Q: What does GGA-PBEsol give for a (001)-oriented surface of tetragonal Fe2YGe2 (I4/mmm, No. 139)?
A: The surface energy is 1.6 J/m2.

Task: estimate the r²SCAN result for a (20-21)-oriented surface of trigonal Zn2PtSc3 (P-3m1, No. 164).
Answer: surface energy 1.5 J/m2

Q: What does r2SCAN+D4 give for a (0001)-oriented surface of rhombohedral GeSb2Po2Se2 (R-3m, No. 166)?
A: The surface energy is 0.2 J/m2.

Task: estimate the r2SCAN+rVV10 result for a (011)-oriented surface of orthorhombic TiBaCs2Se5 (Pnma, No. 62).
Answer: surface energy 0.2 J/m2

Q: What does r²SCAN give for a (100)-oriented surface of tetragonal Fe4Nb4TaSi4 (I4/m, No. 87)?
A: The surface energy is 2.5 J/m2.

Task: estimate the r²SCAN result for a (110)-oriented surface of tetragonal RuFeMn2 (I4/mmm, No. 139).
Answer: surface energy 2.3 J/m2

Q: What does r²SCAN give for the (310) surface of bcc Fe (Im-3m)?
A: The surface energy is 2.5 J/m2.
When Fe (Im-3m) is measured, the mean surface energy is 1.95 J/m².

Task: estimate the r²SCAN result for the (001) surface of Nb4CrC4 (I4/m).
Answer: surface energy 1.9 J/m2

Q: What does r2SCAN+D4 give for a (111)-oriented surface of cubic BiCdLi (F-43m, No. 216)?
A: The surface energy is 0.4 J/m2.

Task: estimate the r²SCAN result for the (110) surface of Nb4BeSi (P4/mcc).
Answer: surface energy 2.8 J/m2

Task: estimate the r²SCAN result for the (110) surface of HfPd6Ga (P4/mmm).
Answer: surface energy 1.8 J/m2

Q: What does r²SCAN give for a (100)-oriented surface of cubic GaMn2Li (Fm-3m, No. 225)?
A: The surface energy is 1.5 J/m2.

Task: estimate the r²SCAN result for the (20-21) surface of LiCl (P63mc).
Answer: surface energy 0.3 J/m2

Task: estimate the r²SCAN result for a (112)-oriented surface of orthorhombic AlFe24Ti6Si17 (Immm, No. 71) (NM calculation).
Answer: surface energy 3.0 J/m2

Task: estimate the r2SCAN+rVV10 result for a (100)-oriented surface of cubic BeHg7Se8 (F-43m, No. 216).
Answer: surface energy 0.2 J/m2

Q: What does r²SCAN give for the (02-21) surface of NbRh2Pd (R-3m)?
A: The surface energy is 2.4 J/m2.